HfNbO4 (Pmmn), (010) surface, 5.4 Å film
functional: r²SCAN
computed band gap: 0.00 eV

Hf2CSn MAX phase
functional: PBEsol
density of states within about 0.4 eV of the Fermi level: 0.351 states/eV per atom

orthorhombic ZrTiSi4 (F222), (110) surface plane, 4.2 Å film
functional: PBEsol
work function: 3.60 eV

B20 CoSi (P213), (001) surface plane, 6.6 Å film
functional: PBEsol
mean distance to the nearest neighbour: 2.283 Å
distance between the film's outermost nuclei: 5.059 Å
shortest distance between two atoms: 2.264 Å

stishovite (SiO2) (P42/mnm), (110) surface, 11.8 Å film
functional: non-SCC DFTB (tight binding)
surface energy: 0.66 J/m2
measured: SiO2 (amorphous): mean surface energy 0.26 J/m² (296 K, total surface energy (enthalpy), heat of solution)

ε-Au3In, (100) surface plane, 9.4 Å film
functional: LDA
density of states within about 0.2 eV of the Fermi level: 0.371 states/eV per atom

Ni3InBi (P-6m2), Cd substituting for In, 1 in 6
functional: LDA
density of states within about 0.4 eV of the Fermi level: 0.738 states/eV per atom

trigonal In5GaPAs5 (P3m1)
functional: PBEsol
lattice constant a: 4.230 Å
lattice constant c: 20.78 Å

orthorhombic MoSSe (Pnma), 2D sheet, 3 layers
functional: rVV10
cleavage energy: 0.46 J/m2

CdHg2Te3, thin (010)-oriented layer, about 14 Å thick ({110} on the underlying cubic axes), with S for the outermost Te
functional: r²SCAN
ionization energy: 5.45 eV

monoclinic HfPtS4 (P2/m), 2D sheet, 2 layers
functional: HSE06@PBE
remark: doubtful: the cells may differ in a second way, such as a distortion that only some of them made, so their differences needn't come from the stated change
electron affinity: 4.96 eV

MnCo (P-6m2), (11-20) surface, 6.1 Å film
functional: PBEsol
remark: doubtful
net magnetic moment: 0.83 μB/atom

Mg2CuAg3 (R-3m)
functional: PET-OMat-S (machine-learned potential)
shear modulus (Hill average): 22.78 GPa
Young's modulus (Hill average): 61.77 GPa
highest zone-centre vibration of the computed cell: 261.6 cm⁻¹
Poisson's ratio (Hill average): 0.356
longitudinal speed of sound in a polycrystal: 3.934 km/s
transverse speed of sound in a polycrystal: 1.861 km/s

rhombohedral ScSbSeTe2 (R3m)
functional: PET-OMAD-S+D3(BJ) (machine-learned potential)
formation energy: -0.68 eV/atom

orthorhombic SnGeO4 (F222)
functional: PBEsol
remark: doubtful
mean electronic relative permittivity: 4.200
long-wavelength refractive index (mean over directions): 2.050

hexagonal WMoN2 (P63/mmc)
functional: PET-OMAD-S (machine-learned potential)
elastic constant C44: 239.4 GPa
Poisson's ratio (Hill average): 0.257